DFT results

r2SCAN run on F at the Σ11 (113)[1-10] symmetric tilt grain boundary in bcc Mo, substituting on the most compressed Mo site, one solute atom per 0.99 nm² (remark: this method missed its lab check; the solute relaxes over 1 Å off that site) finished: segregation energy from substitutional solution in bulk molybdenum (negative when the solute is bound) = -2.11 eV